DFT results

compound; symmetry; system; functional; result
Cs4Pt3S5(0001) surface; R-3; -; r2SCAN meta-GGA; ionization energy 2.95 eV
CH2B3N3; Pmm2; gap: HSE06; the Bethe-Salpeter equation (on r2SCAN's bands, from HSE06's gap); photon energy of the first bright exciton (counted from HSE06's gap) 4.95 eV
Li2Hg; P6222; -; r2SCAN meta-GGA; "density 6.84 g/cm³; energy above competing phases 19 meV/atom; cohesive energy 1.51 eV/atom; states at Fermi level 0.29 per eV per atom"
La4PtCTe2; R-3m; -; r2SCAN meta-GGA; "density 7.26 g/cm³; energy above competing phases 88 meV/atom; cohesive energy 5.44 eV/atom; states at Fermi level 0.19 per eV per atom"